DFT results

[DD-RSH-CAM] Sr2TiPbO6 in No. 14, neutral O vacancy (V_O) (site 1 of 3), simulation box of 40 atoms: calculated widest gap near the Fermi level = 3.074 eV, calculated gap between filled and empty levels = 3.074 eV
[DD-r2SCANH] strontium peroxide (SrO2) in No. 63: calculated widest gap near the Fermi level = 6.596 eV, calculated gap between filled and empty levels = 6.596 eV
[PBEsol+D3(BJ)-ATM] Zr2AlSi2, slab model of the (100) surface, ~8 Å thick, indexed on the ordered crystal's axes: density of states within about 0.2 eV of the Fermi level = 0.557 states/eV per atom
[HSE06] HfNb2Ti3C6 in No. 12, neutral Ti antisite on the Nb site (Ti_Nb), simulation box of 36 atoms: density of states within about 0.4 eV of the Fermi level = 0.194 states/eV per atom